GFN1-xTB (tight binding) run on zinc-blende GaAs (F-43m) finished: theoretical Vickers hardness (Hv, empirical model) = 4.425 GPa, longitudinal sound velocity vl (polycrystalline) = 4.367 km/s, isotropic aggregate VS = 2.425 km/s, ΘD (elastic) = 278.4 K; vs measured: microindentation hardness 720 kgf/mm², longitudinal speed of sound 5.2 km/s (cubic), transverse speed of sound 3.35 km/s (300 K), Debye temperature 344 K (cubic)